formula & symmetry & system & theory & remark & result \\
\hline
bare Rh(111) & - & C atom (bonded to 3 H and C) of intact adsorbed HNEtMe, coverage 1.01 per nm² & RPBE ΔSCF on r²SCAN+rVV10 geometries & its lab check passed, but had no case like this & C 1s core-level binding energy (CLBE, Fermi-level reference, aligned to one measured peak) 284.63 eV \\
InP & F$\bar{4}$3m & iron on the indium sublattice at the In-core 90° Shockley partial dislocation, Burgers vector 1/6⟨112⟩, line along ⟨110⟩, glide plane (111), core structure: glide set, with the double-period reconstruction, one defect per 16.7 Å of line & HSE06 on r²SCAN geometries & the same calculation in r2SCAN missed its lab check in Si; includes the potential of a charged line, which depends on the cell & E$_{bind}$ to the dislocation, positive when bound, E$_{F}$ at 64% of E$_{g}$ from the valence band maximum, q$_{core}$ = +1 and q$_{bulk}$ = -1 0.62 eV; binding energy to the dislocation in charge state -1 (positive = attractive) -0.12 eV \\
Sc/W co-substituted Pca2₁ Hf$_{0.5}$Zr$_{0.5}$O$_{2}$ (Sc on 6.25% of cation sites, W on 3.12% of cation sites) & - & fully relaxed at zero stress, one Zr$_{15}$Hf$_{14}$Sc$_{2}$WO$_{64}$ special quasirandom structure, uniform switching path that exchanges the polar and spacer layers & r²SCAN & not checked against measurements & reaction energy of polarization switching, E$_{final}$ − E$_{initial}$, without dopant rearrangement 1.8 meV per formula unit; P$_{s}$ = ΔP/2 along the c axis 51.2 μC cm⁻² \\
Al$_{3}$Ni$_{2}$ & P$\bar{3}$m1 & vacancy-mediated migration of La, substitutional on the Ni site, paired with a Ni vacancy, chemical potentials limited by the elemental phases or spontaneous vacancy formation, competing compounds neglected & r²SCAN & this method missed its lab check; an upper bound; diffusion in real samples may be far faster & activation energy for diffusion including vacancy formation in the nickel-rich limit 4.10 eV; activation energy for diffusion including vacancy formation in the aluminum-rich limit 2.50 eV \\
tetragonal TiSrO$_{3}$ & - & Cd dopant on a Ti site, total magnetization (μB): 0 for q = 0, 1 for q = -1 & HISS & one charge is never the lowest (negative U); one vibration describes it poorly; depends on the cell's size; may include a distortion of the host itself; such barriers missed their lab check, and real ones can be far lower & classical barrier to electron trapping by the defect in charge state 0, from configuration-coordinate curves 0.31 eV \\
OH-covered Al-terminated NiAl(100) & - & periodic surface cell of 1.0 square nanometres & r²SCAN+rVV10//rev-vdW-DF2 & not checked against measurements & mean formation energy per adsorbate at 14.1 per nm², against H$_{2}$O(g) and H$_{2}$(g) -1.76 eV \\
ordered Ga$_{0.875}$Al$_{0.125}$As & F$\bar{4}$3m & Rh dopant on an Al site, atomically ordered alloy & G0W0 from r²SCAN + r²SCAN relaxation energies & spin-orbit coupling matters here, and is left out; less sure for a partly filled d or f shell; a lower state may be missing; not converged with the cell's size; not checked against measurements & E(0/+) - E$_{VBM}$ 0.62 eV \\
reaction MoH2Cp2* + O* → MoH2(Cp)* + cyclo[CH(O)CHCHCHCH]* on Mo(110) & - & - & r²SCAN+rVV10//rev-vdW-DF2 & the same calculation in rev-vdW-DF2 missed its lab check; an adsorbate's ring lies on the surface, and has nearly left its metal & activation barrier from reactants adsorbed at infinite separation 2.70 eV \\